At the r2SCAN level, BiSr2I (space group P4/mmm, tetragonal) (on the lattice of Ca2BiI) shows a stiffness matrix element C33 of 160.8 GPa, a stiffness matrix element C44 of 10.79 GPa and a Poisson's ratio (Voigt–Reuss–Hill average) of 0.305.